Computed values

HSE predicts that neutral interstitial W (W_i) in orthorhombic SSe3W2 (No. 44) (24 atoms per supercell) (remark: doubtful: the cells may differ in a second way, such as a distortion that only some of them made, so their differences needn't come from the stated change) has a theoretical width of the largest electronic gap close to EF of 0.249 eV.

r²SCAN predicts that P substituting for Se in PbB2Se4 (I422) (1 in 16) has a lattice parameter a of 7.517 Å, a c lattice constant of 5.495 Å, an average distance from the impurity site to the 2 nearest atoms of 1.962 Å and a lattice volume change on a per-atom basis of -0.753 %.

HSE predicts that Sb on the S site (Sb_S) (3-fold site) in tetragonal Al2S3 (aluminium sulfide) (No. 109) (substituted fraction x = 1/24) has a theoretical width of the largest electronic gap close to EF of 1.462 eV, a theoretical occupied-unoccupied gap of 1.183 eV, a net spin magnetic moment per cell of 1 μ_B and a highest spin moment of any atom of 0.327 μ_B. As measured, undoped Al2S3 (α, P61) has a band gap of 4.1 eV (300 K).

GGA-PBEsol predicts that TiV3ZnAlC2 (Cm) has a volume of 12.0 A^3/atom.

GGA-PBEsol gives monoclinic Al5Ni4Ru (No. 12) an electronic density of states near the Fermi level (within about 0.2 eV) of 0.490 states/eV per atom.

r²SCAN predicts that the (11-20) surface of Ir3Ni (P-6m2) (5.4 Å film) has a mean nearest-neighbor separation of 2.509 Å, a distance between the top and bottom atomic planes of the slab of 3.922 Å and a smallest interatomic separation of 2.447 Å.

HSEsol gives tetragonal EuKNaNbO5(100) surface (No. 129) (8.5 Å thick layer) (remark: doubtful: it includes the strain energy of another functional's geometry) a surface energy γ of 0.80 J m-2.

optB88-vdW predicts that cubic Ag3Pt (No. 221) has an electronic density of states near the Fermi level (within about 0.4 eV) of 0.334 states/eV per atom.

HSE predicts that monoclinic Co4IrRh2 (No. 12) has an electronic density of states near the Fermi level (within about 0.2 eV) of 0.414 states/eV per atom, a spin polarization near the Fermi level of -47.21 % and a highest spin moment of any atom of 2.211 μ_B.

HSE predicts that monoclinic BiCuS3Sr (No. 11) has a theoretical band gap of 1.91 eV.

r²SCAN predicts that tetragonal Ag14InSn (No. 123) has a lattice parameter a of 5.989 Å and a c lattice constant of 8.003 Å.

r2SCAN+SOC gives tetragonal InMg3Zn2(110) surface (No. 123) (6.9 Å thick layer) (remark: doubtful: the cells may differ in a second way, such as a distortion that only some of them made, so their differences needn't come from the stated change) a workfunction of 3.99 eV.